First-principles data

Formula	Symmetry	Case	Method	Remark	Total magnetic moment per atom [μB/atom]
FeCo	R-3m, no. 166	(11-20) face, 6.2-Å-thick slab	PBEsol	-	2.2
PdCo<sub>3</sub>	Pm-3m, no. 221	-	rSCAN	-	1.5
K2NiF4-type VSr<sub>2</sub>O<sub>4</sub>	-	(001) face, 19.2-Å-thick slab	r2SCAN	-	0.1
NiCo<sub>4</sub>Fe<sub>2</sub>	C2/m, no. 12	-	LDA	-	1.8
Co<sub>2</sub>FeMn	P4mm, no. 99	(110) face, 5.1-Å-thick slab	PBEsol	-	2.3
Co	-	(111) film, about 14 Å thick, with Pt for the outermost Co	LDA (VWN)	-	1.3
CoSi	-	(110) film, about 10 Å thick	PBE	-	0.2
CrNb<sub>4</sub>N<sub>5</sub>	I4/mmm, no. 139	(110) face, 8.6-Å-thick slab	r2SCAN	not the ground state	0.3